LDA on r2SCAN geometries gives the I2 stacking fault on (0001) in gallium(III) nitride [P63mc] (ε_zz = −3% (z ∥ plane normal), enthalpy at the corresponding fixed σ_zz) (remark: not checked against measurements) a planar fault energy of 50.4 mJ/m².
HSE06 on r2SCAN geometries gives the antiphase boundary on (110) in BN [F-43m] (after sliding sideways from the ideal structure, under 2% tensile biaxial strain in the plane) (remark: not checked against measurements) a planar fault energy of 5769 mJ/m².
DFT (r2SCAN) gives the coherent twin boundary on (111) in indium(III) arsenide [F-43m] (rotation twin, p = 2×10²⁰ cm⁻³) (remark: not checked against measurements) a planar fault energy of 14.5 mJ/m².
HSE06 on r2SCAN geometries predicts that the twin lamella three spacings thick on (111) in ZnTe [F-43m] (both faces together) (remark: not checked against measurements) has a planar fault energy of 17.2 mJ/m².
DFT (r2SCAN) gives the antiphase boundary on (110) in gallium(III) phosphide [F-43m] (translated along the interface relative to the ideal geometry) (remark: not checked against measurements) a planar fault energy of 580 mJ/m².
PBEsol on r2SCAN geometries predicts that the intrinsic stacking fault on (111) in Ge [Fd-3m] (under 2% tensile biaxial strain in the plane) (remark: not checked against measurements) has a planar fault energy of 84.1 mJ/m².
DFT (r2SCAN) gives the antiphase boundary on (112) in indium(III) phosphide [F-43m] (rigidly shifted along the boundary plane from the ideal structure, averaged over two inequivalent boundaries) (remark: not checked against measurements; the two boundaries charge each other, so it depends on their spacing) a planar fault energy of 734 mJ/m².
RPBE on r2SCAN geometries predicts that the coherent twin boundary on (111) in Ru [Fm-3m] (under 3% tensile strain along the plane's normal, counting the work against that constant stress) (remark: not checked against measurements) has a planar fault energy of -148 mJ/m².
LDA on r2SCAN geometries predicts that the extrinsic stacking fault on (111) in aluminum arsenide [F-43m] (remark: not checked against measurements) has a planar fault energy of 16.2 mJ/m².
DFT (r2SCAN) predicts that the antiphase boundary on (001) in PdCu3 [Pm-3m] (fault vector 1/2[110]) (remark: this method missed its lab check) has a planar fault energy of -42.3 mJ/m².
DFT (r2SCAN) predicts that the antiphase boundary on (001) in Ir3Ta [Pm-3m] (with a shift of 1/2[110]) (remark: this method missed its lab check) has a planar fault energy of 682 mJ/m².
HSE06 on r2SCAN geometries gives the stacking fault (3,2) on (0001) in silicon carbide [P63mc] (4H polytype, Zhdanov symbol read in the direction of the Si-terminated face) (remark: not checked against measurements) a planar fault energy of 0.9 mJ/m².